Simulation summary

formula	space group	method	calculated E_gap [eV]
YScGe2	#6	HSE06	0.00